DFT results

| Compound | Symmetry | Theory | Remark | Energy of mixing from Li3Sb and Li3Bi in the Fm-3m structure [meV/atom] |
|---|---|---|---|---|
| Li9BiSb2 | Immm | WC | doubtful: it includes the strain energy of another functional's geometry | 1.282 |
| orthorhombic Li₉Bi₂Sb | Immm | WC | doubtful: it includes the strain energy of another functional's geometry | 1.213 |